| formula | case | theory | remark | result |
|---|---|---|---|---|
| gaseous AlHFCl | name: chlorofluorohydridoaluminium | G0W0@ωB97X-D3(BJ)//ωB97X-D3(BJ) | not checked against measurements | electron binding energy of occupied level 2, numbered downward from the highest with degenerate levels taken together 12.7 eV; electron binding energy of occupied level 3, numbered downward from the highest with degenerate levels taken together 13.0 eV; electron binding energy of occupied level 4, numbered downward from the highest with degenerate levels taken together 14.8 eV; electron binding energy of occupied level 5, numbered downward from the highest with degenerate levels taken together 15.5 eV; electron binding energy of occupied level 6, numbered downward from the highest with degenerate levels taken together 17.1 eV; electron binding energy of occupied level 7, numbered downward from the highest with degenerate levels taken together 25.4 eV |
| gaseous LiMe | name: methyllithium | G0W0@ωB97X-D3(BJ)//ωB97X-D3(BJ) | not checked against measurements | electron binding energy of occupied level 2, numbered downward from the highest with degenerate levels taken together 11.7 eV; electron binding energy of occupied level 3, numbered downward from the highest with degenerate levels taken together 19.6 eV |
| gaseous In(SH) | name: (sulfanyl)indium | G0W0@ωB97X-D3(BJ)//ωB97X-D3(BJ) | not checked against measurements | electron binding energy of occupied level 2, numbered downward from the highest with degenerate levels taken together 9.2 eV; electron binding energy of occupied level 3, numbered downward from the highest with degenerate levels taken together 12.1 eV; electron binding energy of occupied level 4, numbered downward from the highest with degenerate levels taken together 13.4 eV; electron binding energy of occupied level 5, numbered downward from the highest with degenerate levels taken together 21.3 eV; electron binding energy of occupied level 6, numbered downward from the highest with degenerate levels taken together 24.6 eV; electron binding energy of occupied level 7, numbered downward from the highest with degenerate levels taken together 24.7 eV |
| gaseous Te(SiMe3)F | name: fluoro(trimethylsilyl)tellurium | G0W0@ωB97X-D3(BJ)//ωB97X-D3(BJ) | not checked against measurements | electron binding energy of occupied level 2, numbered downward from the highest with degenerate levels taken together 9.8 eV; electron binding energy of occupied level 3, numbered downward from the highest with degenerate levels taken together 11.5 eV; electron binding energy of occupied level 4, numbered downward from the highest with degenerate levels taken together 13.9 eV; electron binding energy of occupied level 5, numbered downward from the highest with degenerate levels taken together 14.0 eV; electron binding energy of occupied level 6, numbered downward from the highest with degenerate levels taken together 14.0 eV; electron binding energy of occupied level 7, numbered downward from the highest with degenerate levels taken together 14.3 eV |
| gaseous InMe2(OH) | name: hydroxodimethylindium | G0W0@ωB97X-D3(BJ)//ωB97X-D3(BJ) | not checked against measurements | electron binding energy of occupied level 2, numbered downward from the highest with degenerate levels taken together 10.4 eV; electron binding energy of occupied level 3, numbered downward from the highest with degenerate levels taken together 10.5 eV; electron binding energy of occupied level 4, numbered downward from the highest with degenerate levels taken together 12.8 eV; electron binding energy of occupied level 5, numbered downward from the highest with degenerate levels taken together 14.1 eV; electron binding energy of occupied level 6, numbered downward from the highest with degenerate levels taken together 15.2 eV; electron binding energy of occupied level 7, numbered downward from the highest with degenerate levels taken together 21.9 eV |
| gaseous Sn(hmds)(OH) | name: (bis(trimethylsilyl)amido)(hydroxo)tin | G0W0@ωB97X-D3(BJ)//ωB97X-D3(BJ) | not checked against measurements | electron binding energy of occupied level 2, numbered downward from the highest with degenerate levels taken together 9.1 eV; electron binding energy of occupied level 3, numbered downward from the highest with degenerate levels taken together 10.5 eV; electron binding energy of occupied level 4, numbered downward from the highest with degenerate levels taken together 10.6 eV; electron binding energy of occupied level 5, numbered downward from the highest with degenerate levels taken together 11.0 eV; electron binding energy of occupied level 6, numbered downward from the highest with degenerate levels taken together 11.4 eV; electron binding energy of occupied level 7, numbered downward from the highest with degenerate levels taken together 11.6 eV |
| gaseous InCl2(Me-amd) | name: dichloro(N,N'-dimethylacetamidinato)indium | G0W0@ωB97X-D3(BJ)//ωB97X-D3(BJ) | not checked against measurements | electron binding energy of occupied level 2, numbered downward from the highest with degenerate levels taken together 10.8 eV; electron binding energy of occupied level 3, numbered downward from the highest with degenerate levels taken together 11.0 eV; electron binding energy of occupied level 4, numbered downward from the highest with degenerate levels taken together 11.7 eV; electron binding energy of occupied level 5, numbered downward from the highest with degenerate levels taken together 11.8 eV; electron binding energy of occupied level 6, numbered downward from the highest with degenerate levels taken together 12.6 eV; electron binding energy of occupied level 7, numbered downward from the highest with degenerate levels taken together 13.9 eV |
| gaseous TePhCl | name: chloro(phenyl)tellurium | G0W0@ωB97X-D3(BJ)//ωB97X-D3(BJ) | not checked against measurements | electron binding energy of occupied level 2, numbered downward from the highest with degenerate levels taken together 9.6 eV; electron binding energy of occupied level 3, numbered downward from the highest with degenerate levels taken together 10.5 eV; electron binding energy of occupied level 4, numbered downward from the highest with degenerate levels taken together 11.8 eV; electron binding energy of occupied level 5, numbered downward from the highest with degenerate levels taken together 12.0 eV; electron binding energy of occupied level 6, numbered downward from the highest with degenerate levels taken together 12.6 eV; electron binding energy of occupied level 7, numbered downward from the highest with degenerate levels taken together 12.7 eV |
| gaseous SnCl3(OAc) | name: (acetato)trichlorotin | G0W0@ωB97X-D3(BJ)//ωB97X-D3(BJ) | not checked against measurements | electron binding energy of occupied level 2, numbered downward from the highest with degenerate levels taken together 12.0 eV; electron binding energy of occupied level 3, numbered downward from the highest with degenerate levels taken together 12.2 eV; electron binding energy of occupied level 4, numbered downward from the highest with degenerate levels taken together 12.2 eV; electron binding energy of occupied level 5, numbered downward from the highest with degenerate levels taken together 12.3 eV; electron binding energy of occupied level 6, numbered downward from the highest with degenerate levels taken together 12.8 eV; electron binding energy of occupied level 7, numbered downward from the highest with degenerate levels taken together 13.5 eV |
| gaseous InCpCl2 | name: dichloro(cyclopentadienyl)indium | G0W0@ωB97X-D3(BJ)//ωB97X-D3(BJ) | not checked against measurements | electron binding energy of occupied level 2, numbered downward from the highest with degenerate levels taken together 11.4 eV; electron binding energy of occupied level 3, numbered downward from the highest with degenerate levels taken together 11.9 eV; electron binding energy of occupied level 4, numbered downward from the highest with degenerate levels taken together 12.3 eV; electron binding energy of occupied level 5, numbered downward from the highest with degenerate levels taken together 13.1 eV; electron binding energy of occupied level 6, numbered downward from the highest with degenerate levels taken together 13.6 eV; electron binding energy of occupied level 7, numbered downward from the highest with degenerate levels taken together 14.2 eV |